Within WC, cubic NbRu4Sc (F-43m) (on the lattice of ScNbCo4) is found to have a density of states within about 0.2 eV of the Fermi level of 0.932 states/eV per atom. Within DFT-HSE06, trigonal C4SiTa2Ti (P3m1) is found to have a density of states within about 0.2 eV of the Fermi level of 0.340 states/eV per atom, a shear modulus (Hill average) of 84.72 GPa, a Young's modulus (Hill average) of 223.5 GPa, an elastic constant C11 of 337.6 GPa, an elastic constant C12 of 129.6 GPa and an elastic constant C13 of 140.2 GPa. Within DFT-r2SCAN, tetragonal CoNNi2Pd (P4/mmm) is found to have a density of states within about 0.2 eV of the Fermi level of 0.817 states/eV per atom, a spin polarisation near the Fermi level of -71.53 % and a largest spin moment on one atom of 1.899 μB. Within DFT (LDA), rhombohedral AuGaSe2 (R-3m) (on the lattice of AuAlSe2) is found to have a density of states within about 0.2 eV of the Fermi level of 0.072 states/eV per atom. Within DFT-PBEsol, TeS (P63/mmc) is found to have a density of states within about 0.2 eV of the Fermi level of 0.602 states/eV per atom and an energy relative to the P1 structure of 220.0 meV/atom. Y2AlSi2 (Immm) (-0.5% biaxial strain in the (001) plane) was studied in SCAN+rVV10, where its density of states within about 0.2 eV of the Fermi level equals 0.445 states/eV per atom. Within AM05, trigonal Cd3Ga2 (P-3m1) is found to have a density of states within about 0.2 eV of the Fermi level of 0.314 states/eV per atom. Within DFT (LDA), orthorhombic Cu2NiW (Pmmm) is found to have a density of states within about 0.2 eV of the Fermi level of 0.661 states/eV per atom.